Computed values

| Crystal | Space group | System | Method | Remark | E_f [eV] |
|---|---|---|---|---|---|
| CeRu2P2 | I4/mmm | neutral Ru vacancy, 25-atom cell, from the pure elements | MACE-MPA-0 (machine-learned potential) | - | 1.55 |
| Hf3Rh4In | R-3m | neutral In vacancy, 32-atom cell, from the pure elements | DFT-PBEsol | - | 2.22 |
| NiAuAgIn2 | P3m1 | v_In[0] (next to 3 Ag, 3 Au, 3 In and 2 Ni), pure-element reservoirs, 30-atom supercell | N12 | doubtful: it includes the strain energy of another functional's geometry | 1.22 |
| La6YAl | P4/mmm | neutral La vacancy (next to 8 La and 4 Y), 32-atom cell, from the pure elements | vdW-DF2 | doubtful: it includes the strain energy of another functional's geometry | 1.26 |